Calculated properties

optB86b-vdW run on ZrOs2Sn in Fm-3m, #225 finished: calculated energy gap = 0.32 eV
DFT-r2SCAN run on Zn4S2SeTe in Pm, #6, -2.4% biaxial strain in the (001) plane, other dimensions held finished: calculated energy gap = 1.22 eV
SCAN+rVV10 run on TlPbI3 in Pnma, #62 finished: calculated energy gap = 2.53 eV [measured: TlPbI3 (perovskite-like): band gap 2.3 eV]
optB88-vdW run on NaAg2InCl6 in R3, #146 finished: calculated energy gap = 1.86 eV